Calculated properties

r2SCAN gives ZnAlSn in #129 an average Zn Bader charge of -0.64 e, an average Al Bader charge of 0.62 e and an average Sn Bader charge of 0.02 e.

r2SCAN+rVV10 predicts that LiYbBi in #186 has an average Li Bader charge of 0.85 e, an average Yb Bader charge of 1.28 e and an average Bi Bader charge of -2.12 e.

r2SCAN predicts that Mg₃Rh₄Zn in #166 has an average Mg Bader charge of 1.59 e, an average Rh Bader charge of -1.27 e and an average Zn Bader charge of 0.32 e.

r2SCAN+rVV10 predicts that Y₅SnBi₄ in #87 has an average Y Bader charge of 1.68 e, an average Sn Bader charge of -1.81 e and an average Bi Bader charge of -1.65 e.

r2SCAN+rVV10 predicts that PdMo₆Te₆ in #5 has an average Pd Bader charge of -0.22 e, an average Mo Bader charge of 0.47 e and an average Te Bader charge of -0.43 e.

r2SCAN gives Y₂NbPd₉ in #123 an average Y Bader charge of 1.72 e, an average Nb Bader charge of 1.52 e and an average Pd Bader charge of -0.55 e.

r2SCAN+U gives Fr2LiPuI6 in Fm-3m an average Fr Bader charge of 0.86 e, an average Li Bader charge of 0.92 e, an average Pu Bader charge of 1.79 e and an average I Bader charge of -0.74 e.

r2SCAN predicts that YMg₂Ge in #123 has an average Y Bader charge of 1.29 e, an average Mg Bader charge of 0.62 e and an average Ge Bader charge of -2.53 e.

r2SCAN gives RbNaAs₂O₆ in #15 an average Rb Bader charge of 0.89 e, an average Na Bader charge of 0.91 e, an average As Bader charge of 2.75 e and an average O Bader charge of -1.22 e.

r2SCAN+U predicts that Co₅RhO₈ in #166 has an average Co Bader charge of 1.46 e, an average Rh Bader charge of 1.36 e and an average O Bader charge of -1.08 e.

r2SCAN+rVV10 predicts that PtV₂S₆ in #12 has an average Pt Bader charge of 0.54 e, an average V Bader charge of 1.57 e and an average S Bader charge of -0.61 e.

r2SCAN+rVV10 gives SrAg₂Se₂ in #164 an average Ag Bader charge of 0.28 e, an average Sr Bader charge of 1.49 e and an average Se Bader charge of -1.02 e.

r2SCAN predicts that Cs₄SrU₃O₁₂ in #229 has an average Cs Bader charge of 0.84 e, an average Sr Bader charge of 1.67 e, an average U Bader charge of 2.97 e and an average O Bader charge of -1.16 e.

r2SCAN predicts that CeYBiO₂ in #107 has an average Ce Bader charge of 1.97 e, an average Y Bader charge of 2.08 e, an average Bi Bader charge of -1.29 e and an average O Bader charge of -1.38 e.

r2SCAN+rVV10 predicts that NaLiHfTe3 in P21/m has an average Na Bader charge of 0.87 e, an average Li Bader charge of 0.86 e, an average Hf Bader charge of 1.86 e and an average Te Bader charge of -1.20 e.

r2SCAN+rVV10 predicts that C₁₆H₁₆N₄O₄ in #2 has an average C Bader charge of 0.36 e, an average H Bader charge of 0.30 e, an average O Bader charge of -1.28 e and an average N Bader charge of -1.35 e.

r2SCAN predicts that ScPt₃Al₂ in #194 has an average Sc Bader charge of 1.74 e, an average Pt Bader charge of -1.97 e and an average Al Bader charge of 2.09 e.

r2SCAN predicts that MgHf₄SnC₂ in #187 has an average Mg Bader charge of 1.14 e, an average Hf Bader charge of 1.11 e, an average Sn Bader charge of -0.97 e and an average C Bader charge of -2.30 e.

r2SCAN+U predicts that AgMnP₂O₇ in #14 has an average Ag Bader charge of 0.77 e, an average Mn Bader charge of 1.98 e, an average P Bader charge of 3.88 e and an average O Bader charge of -1.50 e.

r2SCAN predicts that Cs₂GaP₃O₁₀ in #14 has an average Cs Bader charge of 0.92 e, an average Ga Bader charge of 2.14 e, an average P Bader charge of 3.87 e and an average O Bader charge of -1.56 e.

r2SCAN+rVV10 gives C₁₆H₁₂Cu₂HgI₄N₂S in #15 an average N Bader charge of -1.36 e, an average H Bader charge of 0.08 e, an average Cu Bader charge of 0.58 e, an average Hg Bader charge of 0.43 e, an average C Bader charge of 0.11 e and an average S Bader charge of -0.05 e.

r2SCAN+rVV10 predicts that TiP2Se6 in Fdd2 has an average Ti Bader charge of 1.74 e, an average P Bader charge of 0.42 e and an average Se Bader charge of -0.43 e.

r2SCAN gives Zr2Ni3Pt3 in Pmmm an average Zr Bader charge of 1.81 e, an average Ni Bader charge of -0.21 e and an average Pt Bader charge of -1.00 e.

r2SCAN predicts that NiSbAs in #10 has an average Ni Bader charge of -0.12 e, an average Sb Bader charge of 0.27 e and an average As Bader charge of -0.15 e.